DFT results

Calculations on CoCu2In2 (P3m1) (at 16 GPa) with DFT (PBEsol) yield a density of states within about 0.2 eV of the Fermi level of 0.660 states/eV per atom and a largest spin moment on one atom of 0.000 μB.
With r2SCAN meta-GGA, we obtain for ScZrSi4 (F-43m, cubic) a density of states within about 0.2 eV of the Fermi level of 0.666 states/eV per atom, a Drude plasma energy (mean over directions) of 5.431 eV and a resistivity times mean free path, ρλ (mean over directions) of 9.288 10⁻¹⁶ Ω m².
With DFT (PBEsol), we obtain for Hf3VC4 (I4/mmm) (on the lattice of Hf3TaC4) a density of states within about 0.2 eV of the Fermi level of 0.375 states/eV per atom.
With DFT-LDA, we obtain for La6MnZnN2 (I4/mmm, tetragonal) a density of states within about 0.2 eV of the Fermi level of 0.996 states/eV per atom, a spin polarisation near the Fermi level of -9.42 % and a largest spin moment on one atom of 3.489 μB.
With rVV10, we obtain for NbWSeTe3 (P3m1) (remark: doubtful: two programs disagree under rVV10) a density of states within about 0.2 eV of the Fermi level of 0.646 states/eV per atom.
Calculations on Mg2Y2ZnAu3 (I4mm, tetragonal) with r2SCAN+SOC yield a density of states within about 0.2 eV of the Fermi level of 0.462 states/eV per atom.
Calculations on L1₂-ordered Pt3Ag (-1.6% [001] uniaxial strain) with WC (remark: doubtful) yield a density of states within about 0.2 eV of the Fermi level of 0.935 states/eV per atom.
Calculations on Nb2Pd (Fmmm, orthorhombic) ((100) in-plane biaxial strain of +1%) with DFT-LDA yield a density of states within about 0.2 eV of the Fermi level of 0.709 states/eV per atom, a mean Fermi velocity of 5.183 10⁵ m/s, an energy relative to the unstrained cell of 1.638 meV/atom and a mean in-plane stress, positive in tension of 1.782 GPa.
Calculations on Mo2SSe2Te (P3m1, trigonal) with rev-vdW-DF2 yield a density of states within about 0.2 eV of the Fermi level of 0.428 states/eV per atom.
Calculations on CdRuPdIn (F-43m) with r2SCAN meta-GGA yield a density of states within about 0.2 eV of the Fermi level of 0.432 states/eV per atom and a mean Fermi velocity of 5.190 10⁵ m/s.
With r2SCAN+rVV10, we obtain for VFe4Pd (F-43m) (on the lattice of NbFe4Pd) (remark: doubtful) a density of states within about 0.2 eV of the Fermi level of 0.597 states/eV per atom, a spin polarisation near the Fermi level of -56.37 % and a largest spin moment on one atom of 2.774 μB.
With DFT-LDA, we obtain for CaLiAs (I4/mmm, tetragonal) a density of states within about 0.2 eV of the Fermi level of 0.183 states/eV per atom.
With optB88-vdW, we obtain for Ba2AuIn3 (Cm, monoclinic) a density of states within about 0.2 eV of the Fermi level of 0.680 states/eV per atom.
Calculations on ZrTiAs (I4/mmm) (at 10 GPa) with DFT (PBEsol) yield a density of states within about 0.2 eV of the Fermi level of 0.524 states/eV per atom.
Calculations on CoPt5 (P-62m, hexagonal) with DFT (PBEsol) yield a density of states within about 0.2 eV of the Fermi level of 1.418 states/eV per atom, a spin polarisation near the Fermi level of -39.21 %, a shear modulus (Hill average) of 73.68 GPa, a Young's modulus (Hill average) of 202.6 GPa, an elastic constant C11 of 403.1 GPa and an elastic constant C12 of 200.0 GPa.
With DFT-LDA, we obtain for Sr5Al (R32, rhombohedral) (remark: doubtful: the average over energy may be far from the value at the Fermi level itself, and can even change the other way) a density of states within about 0.2 eV of the Fermi level of 1.321 states/eV per atom.